DFT results

Compound & Symmetry & Theory & Cell volume per atom [Å³ per atom] \\
\hline
V$_{3}$Co$_{4}$Ge$_{4}$ & Immm & r2SCAN & 13 \\
Sn$_{3}$As$_{4}$ & P-43m & r2SCAN & 28 \\